{"compound": "HfWO5", "space_group": "Pm", "system": "neutral W vacancy (site 2 of 2), 28-atom cell", "method": "BEEF-vdW", "net magnetic moment of the simulation cell (spin only) [μB]": 6, "max. atomic spin moment m_s [μB]": 0.778}
{"compound": "InGa3P2As2", "space_group": "R3m", "system": "neutral As interstitial, 48-atom cell, from the pure elements", "method": "HSE", "remark": "doubtful: it includes the strain energy of another functional's geometry", "defect formation enthalpy ΔH_f [eV]": 3.51}
{"compound": "Au2ZnGa2", "space_group": "P63/mmc, no. 194", "method": "r²SCAN+SOC", "density of states within about 0.4 eV of the Fermi energy [states/eV per atom]": 0.339}
{"compound": "Pd4Au5", "system": "slab model of the (001) surface, about 12 Å thick ({100} on the underlying cubic axes)", "method": "GGA-PBEsol", "unit-cell edge length a [Å]": 2.836, "lattice parameter b [Å]": 8.478, "mean nearest-neighbor separation [Å]": 2.784, "thickness between the outermost atoms [Å]": 10.06}
{"compound": "ordered InP0.625As0.375", "space_group": "P3m1, no. 156", "system": "neutral In vacancy defect (site 6 of 8), 48-atom cell", "method": "r²SCAN", "remark": "doubtful: the moment doesn't fit the electron count, so bands are partly filled on this k-mesh", "computed energy of the lowest unoccupied state relative to the highest occupied state [eV]": 0.000}
{"compound": "Cu4SiGeS6", "space_group": "P1", "method": "r²SCAN", "electron effective mass [m₀]": 0.23}
{"compound": "BaCaSb", "space_group": "P4/nmm, no. 129", "method": "HSE", "density of states within about 0.2 eV of the Fermi energy [states/eV per atom]": 1.413}
{"compound": "Y2Cu2Te", "space_group": "P-6m2, no. 187", "method": "GAM", "density of states within about 0.4 eV of the Fermi energy [states/eV per atom]": 0.648}
{"compound": "Bi6Sb4SeS", "space_group": "C2/m", "method": "r²SCAN+rVV10", "density of states within about 0.4 eV of the Fermi energy [states/eV per atom]": 0.452}
{"compound": "Lu5ScAl2N", "space_group": "I4mm, no. 107", "method": "r²SCAN", "enthalpy of formation [eV/atom]": -0.66}
{"compound": "MgCdS2", "space_group": "Pna21", "method": "r²SCAN", "V/N [Å³ per atom]": 24.0}
{"compound": "Ta2Co", "space_group": "I4/mcm, no. 140", "system": "Ir atom occupying a Co lattice site, 1 in 8", "method": "AM05", "density of states within about 0.4 eV of the Fermi energy [states/eV per atom]": 0.922}
{"compound": "(101) SrRh2Sn2 surface", "space_group": "I4/mmm, no. 139", "system": "12.3 Å film", "method": "HSE", "density of states within about 0.2 eV of the Fermi energy [states/eV per atom]": 0.479}
{"compound": "Co5Al", "space_group": "P-62m", "system": "(10-10) surface, 14.9 Å film", "method": "GGA-PBEsol", "surface energy per unit area [J/m²]": 2.92}
{"compound": "Li2CdGeS4", "space_group": "Pmn21", "system": "neutral Cd vacancy, 32-atom cell, from the pure elements", "method": "r²SCAN", "defect formation enthalpy ΔH_f [eV]": 4.69}
{"compound": "(001) YFeAl4 surface", "space_group": "Pmma, no. 51", "system": "20.0 Å film", "method": "r²SCAN+rVV10", "remark": "doubtful: it includes the strain energy of another functional's geometry", "surface energy per unit area [J/m²]": 1.64}
{"compound": "Fe2Sn3Pb", "space_group": "Fmm2", "method": "r²SCAN", "remark": "doubtful", "energy of mixing ΔE_mix (reference states: FeSn2 and FePb2, both in space group I4/mcm) [meV per atom]": 25.16}
{"compound": "ordered Pb4SnSe2.5Te2.5", "space_group": "P1, no. 1", "system": "Br atom occupying a Se lattice site (site 3 of 5), 1 in 10", "method": "HSE", "computed widest band gap in the vicinity of the Fermi level [eV]": 0.708, "computed energy of the lowest unoccupied state relative to the highest occupied state [eV]": 0.000}
{"compound": "(100) Ta4Ir surface", "space_group": "I4/m, no. 87", "system": "7.1 Å film", "method": "r²SCAN", "density of states within about 0.2 eV of the Fermi energy [states/eV per atom]": 0.846}
{"compound": "(100) Pd3Se2 surface", "space_group": "Cmcm, no. 63", "system": "5.4 Å film", "method": "LDA", "remark": "doubtful", "density of states within about 0.2 eV of the Fermi energy [states/eV per atom]": 0.482}
{"compound": "BaAuZn2Ge", "space_group": "I4mm, no. 107", "system": "neutral Ba vacancy defect, 25-atom cell", "method": "r²SCAN-L", "density of states within about 0.4 eV of the Fermi energy [states/eV per atom]": 0.380}
{"compound": "ZrNi5Zn7", "space_group": "C2", "system": "neutral Zn vacancy (next to 4 Ni, 9 Zn and 1 Zr), 26-atom cell, from the pure elements", "method": "GGA-PBEsol", "defect formation enthalpy ΔH_f [eV]": 1.50}
{"compound": "ZrFe3B2", "space_group": "P6/mmm, no. 191", "method": "r²SCAN", "density of states within about 0.4 eV of the Fermi energy [states/eV per atom]": 0.631, "spin polarisation near the Fermi level [%]": -46.70, "max. atomic spin moment m_s [μB]": 1.373}
{"compound": "ordered GeSb2S0.5Te3.5", "space_group": "Cm, no. 8", "system": "neutral Te vacancy defect (site 5 of 7), 42-atom cell, from the pure elements", "method": "MS-PBEl", "remark": "doubtful: it includes the strain energy of another functional's geometry", "defect formation enthalpy ΔH_f [eV]": 1.04}